Relaxed structures from a DFT study of the reaction AlH3(N(CH3)3)* → AlH3* + N(CH3)3* on Al/Sc-terminated Al3Sc(111) precovered with 3.4 N(CH3)2 per nm²

They can include metastable forms and reference structures, such as a clean host or a free molecule. Learned potentials proposed many of the starting structures, and made any amorphous part.

A slab (Al48C8H24N4Sc16), relaxed in rev-vdW-DF2 with the first 32 atoms held:
100
Lattice="11.5808 0 0 -5.7904 10.0292 0 0 0 27.5" pbc="T T F"
Sc 0 0 6
Al 2.895 0 6
Sc 5.79 0 6
Al 8.686 0 6
Al -1.448 2.507 6
Al 1.448 2.507 6
Al 4.343 2.507 6
Al 7.238 2.507 6
Sc -2.895 5.015 6
Al 0 5.015 6
Sc 2.895 5.015 6
Al 5.79 5.015 6
Al -4.343 7.522 6
Al -1.448 7.522 6
Al 1.448 7.522 6
Al 4.343 7.522 6
Al 1.448 0.836 8.364
Al 4.343 0.836 8.364
Al 7.238 0.836 8.364
Al 10.133 0.836 8.364
Sc 0 3.343 8.364
Al 2.895 3.343 8.364
Sc 5.79 3.343 8.364
Al 8.686 3.343 8.364
Al -1.448 5.85 8.364
Al 1.448 5.85 8.364
Al 4.343 5.85 8.364
Al 7.238 5.85 8.364
Sc -2.895 8.358 8.364
Al 0 8.358 8.364
Sc 2.895 8.358 8.364
Al 5.79 8.358 8.364
Sc 5.834 6.714 10.63
Al 5.782 1.634 10.715
Al -0.004 1.682 10.687
Al 1.493 4.222 10.735
Al 7.242 4.212 10.74
Al -4.273 9.172 10.744
Al 4.334 9.197 10.721
Sc 2.894 1.694 10.788
Sc 8.686 1.698 10.793
Al -1.421 4.166 10.779
Al -2.864 6.707 10.797
Sc 0.052 6.728 10.761
Al 2.929 6.697 10.843
Al -1.436 9.201 10.805
Al 1.468 9.226 10.773
Al 4.375 4.172 10.869
Al 0.008 4.959 12.948
Al 1.218 2.507 13.004
Al 7.005 2.537 12.95
Al 5.858 5.063 13.033
Al 4.455 7.554 12.979
Sc -5.776 10.005 12.999
Al -1.521 7.474 13.148
Al -2.946 9.961 13.141
Sc 8.725 4.908 13.246
Al 2.963 9.949 13.153
Al -4.318 7.505 13.29
Al 1.609 7.577 13.335
Al 4.313 2.49 13.39
Sc -0.037 9.978 13.444
Al 10.088 2.376 13.456
Sc 2.896 5.006 13.472
N 3.679 3.457 15.021
N 9.419 3.486 14.972
N 2.065 6.564 14.986
H 7.469 2.632 15.248
H 1.826 2.391 15.271
H -0.018 6.253 15.325
H 4.166 6.864 15.344
H -0.156 4.071 15.378
H 5.563 4.384 15.451
N -0.271 9.754 15.488
H 7.54 0.301 15.744
H -2.273 9.104 15.733
C 8.329 2.997 15.832
C 3.189 7.002 15.84
C 2.661 2.8 15.864
C -1.08 3.822 15.915
C 0.911 6.421 15.89
C 4.754 3.837 15.96
H 3.114 8.07 16.119
C 6.637 0.093 16.341
C -1.381 9.346 16.329
H 3.094 1.956 16.433
H 5.193 2.941 16.442
H 8.672 2.166 16.478
H 7.962 3.807 16.491
H -1.361 4.683 16.55
H 0.769 7.336 16.49
H -0.861 2.964 16.584
H 2.237 3.517 16.591
H 1.057 5.577 16.589
H 4.357 4.485 16.762
H 3.203 6.404 16.768
H -1.124 8.452 16.939
H 6.412 0.993 16.952
H 4.134 0.115 17.052
H 1.102 9.313 17.059
